{"compound": "1T-PdSe2", "space_group": "P-3m1, no. 164", "system": "(11-20) surface, slab thickness = 3.8 Å", "method": "PET-OMat-S (machine-learned potential)", "specific surface energy [J/m²]": 0.34}
{"compound": "Nb3W4Mo4", "space_group": "C2/m", "system": "(100) surface, 14.3 Å film", "method": "GGA-PBEsol", "specific surface energy [J/m²]": 3.72}
{"compound": "Ag2SeO4", "space_group": "Fddd, no. 70", "system": "(001) surface, slab thickness = 6.3 Å", "method": "r²SCAN", "specific surface energy [J/m²]": 0.36}
{"compound": "Y3Ru2Au", "space_group": "P4/mmm, no. 123", "system": "(110) surface, slab thickness = 9.6 Å", "method": "DFT-LDA", "remark": "doubtful: it includes the strain energy of another functional's geometry", "specific surface energy [J/m²]": 1.74}
{"compound": "Ti8N3O2", "space_group": "C2/m, no. 12", "system": "(110) surface, slab thickness = 15.1 Å", "method": "vdW-DF2", "remark": "doubtful: it includes the strain energy of another functional's geometry", "specific surface energy [J/m²]": 1.69}
{"compound": "Hg2As3Br", "space_group": "C2/c, no. 15", "system": "(100) surface, slab thickness = 8.0 Å", "method": "DFT-LDA", "remark": "doubtful: it includes the strain energy of another functional's geometry", "specific surface energy [J/m²]": 0.41}
{"compound": "Sr3PdP4", "space_group": "Immm, no. 71", "system": "(010) surface, slab thickness = 13.6 Å", "method": "SevenNet-0 (machine-learned potential)", "specific surface energy [J/m²]": 0.60}
{"compound": "CaYCuTe3", "space_group": "P2_1/m, no. 11", "system": "(010) surface, slab thickness = 8.4 Å", "method": "HSE", "specific surface energy [J/m²]": 0.58}